DFT results

With transition-state theory on HSE06-D3(BJ)//r2SCAN+rVV10, we obtain for the reaction [C6H4N3]* + Ru(tmm)(CO)3 → [C6H4N3]Ru(tmm)(CO)2* + CO (Ru(tmm)(CO)3 = tricarbonyl(trimethylenemethane)ruthenium) at a full inhibitor layer of benzotriazole (bound by benzotriazole + NH2* → C6H4N3* + NH3; 3.4 per nm²), less one molecule per cell, on a-Si3N4 surface bearing 4.3 NH2 groups and 4.3 NH groups per nm² (surface cell area 1.16 nm², p = 10 Pa) (remark: not checked against measurements; from a constrained structure, not a true saddle; its edge-sharing tetrahedra may be unusually reactive; one patch of a glass that a learned potential made; the slab has a lower form; with estimated vibrations) a base-10 logarithm of the unimolecular rate constant from the adsorbed state in s⁻¹ at 250 °C of -6.1.
With transition-state theory on optB88-vdW//r2SCAN+rVV10, we obtain for the reaction O-[C2H6ClSi]* + Hf(NMe2)4 → O-Hf(NMe2)3* + [C2H6ClSi]NMe2 (Hf(NMe2)4 = tetrakis(dimethylamido)hafnium) at a full inhibitor layer of dichlorodimethylsilane (bound by SiMe2Cl2 + H* → SiC2H6Cl* + HCl; 2.8 per nm²) on amorphous SiO2 with 4.1 OH per nm² (1.45 nm² cell, gas at 10 Pa) (remark: not checked against measurements; an unconfirmed saddle; one patch of a glass that a learned potential made; the slab has a lower form; with estimated vibrations) a base-10 logarithm of the unimolecular rate constant from the adsorbed state in s⁻¹ at 250 °C of -15.8.
Calculations on the reaction O-[C3H9Si]* + Hf(NMe2)4 → O-Hf(NMe2)3* + [C3H9Si]NMe2 (Hf(NMe2)4 = tetrakis(dimethylamido)hafnium) at a full inhibitor layer of hexamethyldisilazane (bound by SiMe3(NHSiMe3) + H* → SiC3H9* + SiC3H11N; 2.5 per nm²) on amorphous HfO2 with 6.7 OH per nm² (1.19 nm² cell, gas at 10 Pa) with transition-state theory on HSE06-D3(BJ)//r2SCAN+rVV10 (remark: not checked against measurements; an unconfirmed saddle; one patch of a glass that a learned potential made; other bonds change too; with estimated vibrations) yield a base-10 logarithm of the unimolecular rate constant from the adsorbed state in s⁻¹ at 250 °C of -11.1.
Calculations on the reaction [C5H9O2]* + Hf(NMe2)4 → NMe2* + [C5H9O2]Hf(NMe2)3* (Hf(NMe2)4 = tetrakis(dimethylamido)hafnium) at a full inhibitor layer of pivalic acid (bound by tBuCOOH → C5H9O2* + ½ H2; 3.8 per nm²), less one molecule per cell, on clean ruthenium (0001) surface (surface cell area 1.57 nm², p = 10 Pa) with transition-state theory on optB88-vdW//r2SCAN+rVV10 (remark: not checked against measurements; with estimated vibrations) yield a base-10 logarithm of the unimolecular rate constant from the adsorbed state in s⁻¹ at 250 °C of -11.5.
With transition-state theory on HSE06-D3(BJ)//r2SCAN+rVV10, we obtain for the reaction O-[C3H9Si]* + AlMe2(OiPr) → O-AlMe(OiPr)* + [C3H9Si]Me (AlMe2(OiPr) = isopropoxodimethylaluminium) at a full inhibitor layer of (dimethylamino)trimethylsilane (bound by SiMe3(NMe2) + H* → SiC3H9* + C2H7N; 2.7 per nm²), less one molecule per cell, on amorphous Al2O3 with 7.2 OH per 100 Å² of surface (surface cell area 1.11 nm², p = 10 Pa) (remark: not checked against measurements; a higher saddle may lie on the way; one patch of a glass that a learned potential made; the slab has a lower form; with estimated vibrations) a base-10 logarithm of the unimolecular rate constant from the adsorbed state in s⁻¹ at 250 °C of -6.3.